{"compound": "AlIn6Sb7", "space_group": "R3, No. 146", "system": "neutral antimony vacancy (V_Sb) (site 3 of 3), 42-atom supercell, referenced to the pure elements", "method": "HSE06", "remark": "doubtful: it includes the strain energy of another functional's geometry", "energy of formation [eV]": 3.20}
{"compound": "CdCu2SiSe2Te2", "space_group": "Fmm2, No. 42", "method": "TASK", "theoretical largest Eg near the Fermi energy [eV]": 1.105, "theoretical E_LUMO − E_HOMO [eV]": 1.105}